Computed values

We ran r²SCAN-D4//ωB97X-D3(BJ) on gaseous Ru(acac)2 (name: bis(acetylacetonato)ruthenium) (remark: not checked against measurements; an electronic state is unsure) and found that its adiabatic ionisation potential (AIP) is 6.14 eV.